According to DFT-r2SCAN, ilmenite-type MgGeO3 has a G_Hill of 110.3 GPa, an E_Hill of 277.4 GPa, a C11 of 386.9 GPa, a C12 of 144.8 GPa, a C13 of 89.02 GPa and a C33 of 318.4 GPa.
According to PET-MAD-S 1.6 (machine-learned potential), In6P5Sb (C222) has a G_Hill of 27.92 GPa, an E_Hill of 72.57 GPa, a Voigt-Reuss-Hill Poisson ratio ν_VRH of 0.300, a Vickers hardness (empirical model) of 4.215 GPa, a v_L (polycrystal) of 4.448 km/s and a speed of sound (shear waves, polycrystal) of 2.379 km/s.